First-principles data

1. rhombohedral Hg$_7$Se$_5$Te$_2$ (space group R3m): Stillinger-Weber (force field) (remark: without LO-TO splitting) highest phonon wavenumber at q = 0 (without LO–TO splitting) 212 cm-1
2. cubic CuAgZn$_2$ (space group Fm$\bar{3}$m): DFT-HSE06 (remark: without LO-TO splitting) highest phonon wavenumber at q = 0 (without LO–TO splitting) 169 cm-1